First-principles data

formula & symmetry & case & method & remark & result \\
\hline
theta-Al$_2$O$_3$ & - & Mg at the Al position next to Mg at the Al position ($\mathrm{Mg_{Al}}$–$\mathrm{Mg_{Al}}$), charge +1, spin 3/2, on the Al site with 4 O at a mean 1.77 Å and the Al site with 6 O at a mean 1.93 Å, about C1 symmetry, nucleus: O with 1 Al at 1.88 Å and 2 Mg at 1.91 to 2.06 Å, with the most spin & DD-PBE0 on HSE06 geometries & - & ¹⁷O Fermi contact term -17.2 MHz; ¹⁷O anisotropic HFCC A$_{aniso}$ (A∥ = A$_{iso}$ + 2A_aniso) -43.7 MHz; ¹⁷O NQCC -15.9 MHz; atomic spin population (Voronoi partitioning) 0.888 electrons \\
HfO2 & Pca21 & Ti on Hf's site next to interstitial H, charge -3, spin 1, about C1 symmetry, nucleus: O with 3 Hf at 2.04 to 2.32 Å, 1 H at 2.15 Å and 1 Ti at 2.25 Å, 2.25 Å from the atom with the most spin & r²SCAN on HSE06 geometries & the electron may be partly the host's own; in a test radical the isotropic part was over 25% off the all-electron value & ¹⁷O Fermi contact term 0.22 MHz; ¹⁷O anisotropic HFCC A$_{aniso}$ (A∥ = A$_{iso}$ + 2A_aniso) -0.54 MHz \\
m-ZrO$_2$ & - & Mo at the Zr position ($\mathrm{Mo_{Zr}}$), charge +1, spin 1/2, about C1 symmetry, nucleus: O with 1 Mo at 1.88 Å and 2 Zr at 2.20 to 2.22 Å, 1.88 Å from the atom with the most spin & DD-PBE0 on HSE06 geometries & - & ¹⁷O Fermi contact term 3.05 MHz; ¹⁷O anisotropic HFCC A$_{aniso}$ (A∥ = A$_{iso}$ + 2A_aniso) -7.86 MHz; ¹⁷O NQCC 3.20 MHz; atomic spin population (Voronoi partitioning) 0.028 electrons \\
HfZrO4 & Pc & Ta on Hf's site next to Y on Zr's site, polar orthorhombic phase, Hf and Zr in alternate (001) planes, charge -1, spin 1/2, about C1 symmetry, nucleus: O with 1 Ta at 2.04 Å, 1 Zr at 2.14 Å and 1 Hf at 2.16 Å, 2.04 Å from the atom with the most spin & DD-PBE0 on HSE06 geometries & - & ¹⁷O Fermi contact term 3.88 MHz; ¹⁷O anisotropic HFCC A$_{aniso}$ (A∥ = A$_{iso}$ + 2A_aniso) -3.62 MHz; ¹⁷O NQCC 2.52 MHz; atomic spin population (Voronoi partitioning) 0.040 electrons \\
monoclinic Ga$_2$O$_3$ & - & Ca at the Ga position next to Fe at the Ga position ($\mathrm{Ca_{Ga}}$–$\mathrm{Fe_{Ga}}$), charge -1, spin 5/2, on the Ga site with 6 O at a mean 2.00 Å and the Ga site with 6 O at a mean 2.00 Å, about C1 symmetry, nucleus: O with 2 Ga at 1.82 to 1.92 Å and 1 Fe at 1.98 Å, 1.98 Å from the atom with the most spin & r²SCAN on HSE06 geometries & in a test radical the isotropic part was over 25% off the all-electron value & ¹⁷O Fermi contact term -15.5 MHz; ¹⁷O anisotropic HFCC A$_{aniso}$ (A∥ = A$_{iso}$ + 2A_aniso) -2.61 MHz \\